Calculations on a C-site vacancy with H added, near the interface of SiO2 on the polar faces of 4H-SiC (3.8 Å from the SiO2/4H-SiC(0001) Si-face interface (interface 1), on the 4H-SiC side) with DFT-HSE06 (remark: one site in one model) yield a total spin moment in charge state +2 of 1 μB, a nearest-neighbour distance of the H atom (H–Si), q = +2 of 1.554 angstrom, an IAO atomic charge of H for the defect in charge state +2 of -0.17 e and a largest atomic Hirshfeld spin population, on Si, charge state +2 of 0.22 μB.
With DFT-HSE06, we obtain for an O vacancy near the interface of amorphous La2O3 on amorphous HfO2 (0.4 Å into the amorphous HfO2 from interface 2, at a site bonded to 3 Hf + 1 La) (remark: one site in one model) a total spin moment in charge state +2 of 0.00 μB and a shortest interatomic distance across the vacant site, Hf-La, for charge state q = +2 of 3.87 angstrom.
Calculations on O_i at the SiO2/GaN interface for both polarities of GaN (0.2 Å into the GaN from interface 1, the Ga face, (0001), of GaN against SiO2, bonded to 2 Ga + 1 N at charge +2, bonded to 3 Ga at charge -2) with DFT-HSE06 (remark: one site in one model) yield a total spin moment in charge state -2 of 0.00 μB, a nearest-neighbour distance of the O atom (O–Ga), q = -2 of 1.859 angstrom and an IAO atomic charge of O for the defect in charge state -2 of -0.79 e.
Calculations on a Si dangling bond (backed by two Si and one O) with added CH3 near the interface of HfO2/SiO2 on Si(001) (0.5 Å into the Si from interface 4, the lower (001) face of Si against SiO2) with DFT-HSE06 (remark: one site in one model; its depth differs with its charge) yield a total spin moment in charge state 0 of 0.00 μB.
With DFT-HSE06, we obtain for an In vacancy near where Al2O3 meets the cation-terminated (001) face of In0.5Ga0.5As (at a depth of 0.3 Å in In0.5Ga0.5As from interface 2 with Al2O3, bottom In0.5Ga0.5As(001) face with cation termination, site with bonds to 2 As and 3 O) (remark: one site in one model) a total spin moment in charge state +2 of 1 μB, a shortest interatomic distance across the vacant site, O-As, for charge state q = +2 of 1.76 angstrom and a largest atomic Hirshfeld spin population, on As, charge state +2 of 0.63 μB.
Calculations on V_O + H near the interface of a-HfO2 on a-SiO2 (a-HfO2 side of interface 1, d = 2.7 Å) with DFT-HSE06 (remark: one site in one model) yield a total spin moment in charge state -1 of 0.00 μB, a nearest-neighbour distance of the H atom (H–Hf), q = -1 of 2.047 angstrom and an IAO atomic charge of H for the defect in charge state -1 of -0.34 e.
With DFT-HSE06, we obtain for N interstitial near the SiO2/Si3N4 interface (1.1 Å from interface 2 on the a-SiO2 side, q = +1: 1 N + 1 Si neighbours, q = -3: 3 Si neighbours) (remark: one site in one model) a total spin moment in charge state 0 of 1 μB, a nearest-neighbour distance of the N atom (N–O), q = 0 of 1.306 angstrom, an IAO atomic charge of N for the defect in charge state 0 of -0.31 e and a largest atomic Hirshfeld spin population, on N, charge state 0 of 0.55 μB.